First-principles data

NbWS4, sheet, -2% uniaxial strain in its plane, at right angles to a shortest lattice vector / PBE / density of states within about 0.2 eV of the Fermi level 0.464 states/eV per atom
GeSeSn2Te2 [P3m1, #156] / PET-OMat-S (machine-learned potential) / bulk modulus 29 GPa
B2NP [P3m1], -1% biaxial strain in the (11-20) plane / PBE (remark: without LO-TO splitting) / highest zone-center phonon 981 cm⁻¹
HfSSe [P-3m1, #164] / rev-vdW-DF2 / volume 23.4 Å³ per atom
MoS2Se2W [P-6m2, #187] / MACE-MPA-0+D3(BJ) (machine-learned potential) / shear modulus (Hill average) 38.53 GPa / Young's modulus (Hill average) 95.56 GPa / elastic constant C11 237.1 GPa / elastic constant C12 51.93 GPa / elastic constant C13 13.44 GPa / elastic constant C33 56.83 GPa
Hf3N4O6Zr3 [Cm, #8], +2% uniaxial strain along [010] / r2SCAN (remark: doubtful) / hole mass (harmonic mean over directions) 1.727 m_e
Ba2BrN [R-3m, #166] / PBEsol (remark: without LO-TO splitting) / highest zone-center phonon 347 cm⁻¹
NbTiSiGe [Pmmm], at 2.5 GPa / PBE / density of states within about 0.2 eV of the Fermi level 0.601 states/eV per atom / mean Fermi velocity 4.631 10⁵ m/s
IMgNZn [R3m, #160], at 4 GPa / r2SCAN+SOC / volume 16.2 Å³ per atom
klockmannite cupric selenide, +1.6% biaxial strain in the (0001) plane / PBEsol / density of states within about 0.4 eV of the Fermi level 0.363 states/eV per atom / energy relative to the unstrained cell 5.937 meV/atom / mean in-plane stress, positive in tension 3.087 GPa
rutile niobium(IV) oxide, at 6 GPa / revTPSS / density of states within about 0.2 eV of the Fermi level 0.477 states/eV per atom
cubic hafnium(IV) oxide [Fm-3m, #225], at 6 GPa / PBEsol / mean electronic relative permittivity 5.192 / long-wavelength refractive index (mean over directions) 2.279 / birefringence (extraordinary less ordinary index) 0.000; vs experiment: HfO2 (phase not stated) at ambient pressure: electronic permittivity 4 (refractive index squared), refractive index 2.08 (at 600 nm, 298 K)
Ba2ZrSnO6 [Fm-3m], at 6 GPa / PBE / volume 14.2 Å³ per atom
WReS6 [P4/mmm] / r2SCAN / calculated band gap 0.00 eV
LiNiGaCl6 [P-31c] / PBEsol (remark: not the ground state) / magnetic moment 0.22 μB per atom
In3GaSe4 [P3m1], -1% biaxial strain in the (0001) plane / r2SCAN / calculated smallest direct gap 0.929 eV